First-principles data

Calculations on the sodium barium oxide NaBa2O [Cmme] with r²SCAN yield a density of 2.87 g/cm³, an energy above competing phases of -32 meV/atom, a cohesive energy of 3.42 eV/atom and a states at Fermi level of 0.50 per eV per atom.
With r²SCAN, we obtain for the La-Sc-Zn compound LaScZn4 [P6/mmm] a density of 6.12 g/cm³, an energy above competing phases of -14 meV/atom, a cohesive energy of 2.72 eV/atom and a states at Fermi level of 0.61 per eV per atom.
Calculations on the yttrium cobalt gallium carbide YCo2GaC [Cmcm] with r²SCAN yield a density of 7.00 g/cm³, an energy above competing phases of 39 meV/atom, a cohesive energy of 5.14 eV/atom and a states at Fermi level of 0.53 per eV per atom.
Calculations on AuAsS [P21/m] with r2SCAN+rVV10 yield a density of 7.53 g/cm³, an energy above competing phases of 90 meV/atom and a cohesive energy of 3.34 eV/atom.
With r2SCAN+D4, we obtain for beta-As2Te3 [R-3m] a density of 6.20 g/cm³ and an energy above competing phases of 19 meV/atom. Measurements on As2Te3 (monoclinic, C2/m) find a density of 6.25 g/cm³.
Calculations on the lanthanum cobalt nitride LaCoN3 [C2/m] with r²SCAN yield a density of 5.07 g/cm³, an energy above competing phases of 36 meV/atom and a cohesive energy of 5.21 eV/atom.
With r²SCAN, we obtain for Ag7Te2Br3 [Cmc21] a density of 6.75 g/cm³, an energy above competing phases of 27 meV/atom and a cohesive energy of 2.64 eV/atom.
Calculations on K2Cd3GeAs4 [P-3m1] with r²SCAN yield a density of 4.84 g/cm³, an energy above competing phases of 21 meV/atom, a cohesive energy of 2.41 eV/atom and a states at Fermi level of 0.02 per eV per atom.
Calculations on Ag5Ga [C2/m] with r²SCAN yield a density of 9.88 g/cm³, an energy above competing phases of 15 meV/atom, a cohesive energy of 2.86 eV/atom and a states at Fermi level of 0.28 per eV per atom.
Calculations on MoNiB2 [Pnma] with r²SCAN yield a density of 7.93 g/cm³, an energy above competing phases of 21 meV/atom, a cohesive energy of 6.06 eV/atom and a states at Fermi level of 0.23 per eV per atom.
With r²SCAN, we obtain for the niobium tungsten boride NbWB2 [Amm2] a density of 11.44 g/cm³, an energy above competing phases of -11 meV/atom, a cohesive energy of 7.31 eV/atom and a states at Fermi level of 0.36 per eV per atom.
Calculations on Ag2GaBSe4 [I-4] with r²SCAN yield a density of 5.78 g/cm³, an energy above competing phases of 29 meV/atom and a cohesive energy of 3.44 eV/atom.
With r²SCAN, we obtain for the silver zinc aluminum oxide AgZn2AlO4 [I-42m] a density of 5.64 g/cm³ and an energy above competing phases of 90 meV/atom.
Calculations on the yttrium indium oxide YInO3 [Pnma] with r²SCAN yield a density of 6.47 g/cm³, an energy above competing phases of 44 meV/atom and a cohesive energy of 5.83 eV/atom.
Calculations on Zr2CO [C2/c] with r²SCAN yield a density of 6.92 g/cm³, an energy above competing phases of 45 meV/atom, a cohesive energy of 7.41 eV/atom and a states at Fermi level of 0.30 per eV per atom.
Calculations on CsCl-type MnHg with revTPSS yield a density of 12.40 g/cm³ and a states at Fermi level of 0.52 per eV per atom.
Calculations on NiAs-type TiSb with DFT-LDA yield a density of 6.79 g/cm³, an energy above competing phases of 51 meV/atom and a states at Fermi level of 0.93 per eV per atom.
With r2SCAN+rVV10, we obtain for 2H-MoSe2 a density of 6.72 g/cm³, an energy above competing phases of 6 meV/atom and a cohesive energy of 4.55 eV/atom. Experimentally, it has a density of 6.9 g/cm³ and a cohesive energy of 4.55 eV per atom (heats of formation).
Calculations on the Pd-Ga compound PdGa [P213] with revTPSS yield a density of 10.09 g/cm³ and a states at Fermi level of 0.27 per eV per atom.
With r²SCAN, we obtain for the rubidium mercury tin telluride Rb2HgSnTe4 [I-42m] a density of 5.55 g/cm³, an energy above competing phases of -21 meV/atom and a cohesive energy of 2.50 eV/atom.
Calculations on the potassium platinum bromide K2PtBr4 [P4/mmm] with r²SCAN yield a density of 4.13 g/cm³, an energy above competing phases of 12 meV/atom and a cohesive energy of 3.12 eV/atom.
Calculations on rhombohedral AgSbTe2 with r²SCAN yield a density of 7.09 g/cm³, an energy above competing phases of 22 meV/atom, a cohesive energy of 2.58 eV/atom and a states at Fermi level of 0.22 per eV per atom. As measured, AgSbTe2 (Fm-3m) has a density of 7.12 g/cm³ (composition may be Ag19Sb29Te52).
Calculations on GeSiTe3 [P21/c] with r2SCAN+rVV10 yield a density of 4.98 g/cm³, an energy above competing phases of 60 meV/atom and a cohesive energy of 3.28 eV/atom.
With r2SCAN+rVV10, we obtain for Ag2MgSiSe4 [I-42m] a density of 4.89 g/cm³, an energy above competing phases of 55 meV/atom and a cohesive energy of 3.55 eV/atom.